DFT results

r2SCAN meta-GGA predicts that orthorhombic La3HfN4 (Cmmm, No. 65) has a lanthanum 5d occupation number per atom of 1.5, a La 5d-band center vs. EF (occupied states) of -2.74 eV, a lanthanum 4f occupation number per atom of 0.2, a La 4f-band center vs. EF (occupied states) of -2.28 eV, a hafnium 5d occupation number per atom of 2.0 and a Hf 5d-band center vs. EF (occupied states) of -3.11 eV.

r2SCAN+U predicts that SrCuRuO6 (C2) has a copper 3d occupation number per atom of 9.0, a copper 3d band centre (filled states only, valence band top at zero) of -4.32 eV, a ruthenium 4d occupation number per atom of 5.2, a ruthenium 4d band centre (filled states only, valence band top at zero) of -5.66 eV, an oxygen 2p occupation number per atom of 4.8 and an oxygen 2p band centre (filled states only, valence band top at zero) of -3.10 eV.

r2SCAN meta-GGA predicts that ScNiGe2 (Immm) has a germanium 4p occupation number per atom of 3.0 and a Ge 4p-band center vs. EF (occupied states) of -3.81 eV.

r2SCAN meta-GGA gives tetragonal MgAl2SiN4 (I-42m, No. 121) an aluminum 3p occupation number per atom of 0.9, an aluminum 3p band centre (filled states only, valence band top at zero) of -3.05 eV, a silicon 3p occupation number per atom of 1.1, a silicon 3p band centre (filled states only, valence band top at zero) of -3.77 eV, a nitrogen 2p occupation number per atom of 4.6 and a nitrogen 2p band centre (filled states only, valence band top at zero) of -2.28 eV.

r2SCAN meta-GGA predicts that monoclinic Sc4Hf2Sn3N3 (C2/c, No. 15) has a scandium 3d occupation number per atom of 1.8, a Sc 3d-band center vs. EF (occupied states) of -2.70 eV, a hafnium 5d occupation number per atom of 2.8, a Hf 5d-band center vs. EF (occupied states) of -3.21 eV, a tin 5s occupation number per atom of 1.4 and a Sn 5s-band center vs. EF (occupied states) of -7.76 eV.

r2SCAN+rVV10 predicts that hexagonal RbV3Sb5 (P6/mmm, No. 191) has an antimony 5p occupation number per atom of 3.5 and a Sb 5p-band center vs. EF (occupied states) of -3.26 eV.

r2SCAN meta-GGA gives orthorhombic La3Ag2In9 (Immm, No. 71) a lanthanum 5d occupation number per atom of 2.2, a La 5d-band center vs. EF (occupied states) of -2.01 eV, a lanthanum 4f occupation number per atom of 0.1, a La 4f-band center vs. EF (occupied states) of -1.46 eV, a silver 4d occupation number per atom of 9.7 and an Ag 4d-band center vs. EF (occupied states) of -5.27 eV.

r2SCAN meta-GGA gives tetragonal LiTlO2 (I4_1/amd, No. 141) a thallium 6s occupation number per atom of 0.8, a thallium 6s band centre (filled states only, valence band top at zero) of -5.35 eV, a thallium 6p occupation number per atom of 0.8, a thallium 6p band centre (filled states only, valence band top at zero) of -3.14 eV, an oxygen 2p occupation number per atom of 5.0 and an oxygen 2p band centre (filled states only, valence band top at zero) of -2.02 eV.

r2SCAN meta-GGA gives hexagonal Hf5In3P (P6_3/mcm, No. 193) a phosphorus 3p occupation number per atom of 3.6 and a P 3p-band center vs. EF (occupied states) of -4.37 eV.

r2SCAN meta-GGA predicts that trigonal Na2CoCuH6 (P-3m1, No. 164) has a cobalt 3d occupation number per atom of 8.0, a cobalt 3d band centre (filled states only, valence band top at zero) of -1.80 eV, a copper 3d occupation number per atom of 9.8, a copper 3d band centre (filled states only, valence band top at zero) of -1.93 eV, a hydrogen 1s occupation number per atom of 1.3 and a hydrogen 1s band centre (filled states only, valence band top at zero) of -4.49 eV.

r2SCAN+rVV10 predicts that C14H8O2 (P21/c) has a carbon 2p occupation number per atom of 2.5, a carbon 2p band centre (filled states only, valence band top at zero) of -5.96 eV, a hydrogen 1s occupation number per atom of 0.6, a hydrogen 1s band centre (filled states only, valence band top at zero) of -7.18 eV, an oxygen 2p occupation number per atom of 3.9 and an oxygen 2p band centre (filled states only, valence band top at zero) of -6.48 eV.

r2SCAN+rVV10 predicts that tetragonal AgIn2Te4 (I-4, No. 82) has a silver 4d occupation number per atom of 9.8, an Ag 4d-band center vs. EF (occupied states) of -3.86 eV, an indium 5s occupation number per atom of 1.1, an In 5s-band center vs. EF (occupied states) of -5.75 eV, an indium 5p occupation number per atom of 1.8 and a tellurium 5s occupation number per atom of 1.8.

r2SCAN meta-GGA gives monoclinic Al2UO6 (C2/m, No. 12) an aluminum 3p occupation number per atom of 0.6, an aluminum 3p band centre (filled states only, valence band top at zero) of -3.70 eV, a uranium 6d occupation number per atom of 1.6, a uranium 6d band centre (filled states only, valence band top at zero) of -3.78 eV, a uranium 5f occupation number per atom of 2.4 and a uranium 5f band centre (filled states only, valence band top at zero) of -2.05 eV.

r2SCAN meta-GGA gives tetragonal YAu2Ga2 (P4/nmm, No. 129) a gallium 4p occupation number per atom of 2.5 and a Ga 4p-band center vs. EF (occupied states) of -3.43 eV.

r2SCAN meta-GGA gives orthorhombic LiNH2SO3 (Pca2_1, No. 29) an oxygen 2p occupation number per atom of 4.9 and an oxygen 2p band centre (filled states only, valence band top at zero) of -2.83 eV.

r2SCAN+rVV10 gives monoclinic CsAgTe2 (C2/m, No. 12) a tellurium 5p occupation number per atom of 4.6 and a tellurium 5p band centre (filled states only, valence band top at zero) of -2.57 eV.